DFT results

r²SCAN with spin–orbit coupling gives cesium tetraperoxotungstate (Cs2W(O2)4) (space group P21/c, monoclinic) a SOC-corrected r2SCAN band gap of 2.88 eV.
r²SCAN with spin–orbit coupling predicts that NaAsSe3 (space group P21) has a SOC-corrected r2SCAN band gap of 0.89 eV.
r²SCAN with spin–orbit coupling gives Rh2Pb2O7 (space group Fd-3m, cubic) a SOC-corrected r2SCAN band gap of 0.64 eV.
r²SCAN with spin–orbit coupling gives C8H6Cu2I2N2 (space group P21/c, monoclinic) a SOC-corrected r2SCAN band gap of 0.84 eV.
r²SCAN with spin–orbit coupling gives Tl2CdI2Cl2 (space group I4/mmm) a SOC-corrected r2SCAN band gap of 2.29 eV.
r²SCAN with spin–orbit coupling gives TiThCeN4 (space group Cmcm, orthorhombic) a SOC-corrected r2SCAN band gap of 0.34 eV.
r²SCAN with spin–orbit coupling gives trigonal silver fulminate (AgCNO) a SOC-corrected r2SCAN band gap of 3.29 eV.
r²SCAN with spin–orbit coupling predicts that BiCuS2 (space group Pm) has a SOC-corrected r2SCAN band gap of 0.37 eV. When BiCuS2 (Pnma) is measured, the band gap is 1.65 eV.
r²SCAN with spin–orbit coupling gives tetragonal inverse spinel zinc germanate a SOC-corrected r2SCAN band gap of 2.43 eV. As measured, Zn2GeO4 (R-3) has a band gap of 4.68 eV.
r²SCAN with spin–orbit coupling gives Cs2Sn3Sb2S10 (space group P21/c) a SOC-corrected r2SCAN band gap of 2.06 eV. As measured, Cs2Sn3Sb2S10 (monoclinic) has a band gap of 2.34 eV.
r²SCAN with spin–orbit coupling gives Ca8H2As4O (space group I4/mmm) a SOC-corrected r2SCAN band gap of 1.48 eV.
r²SCAN with spin–orbit coupling gives PtRb2I2Cl4 (space group I4/mmm, tetragonal) a SOC-corrected r2SCAN band gap of 0.68 eV.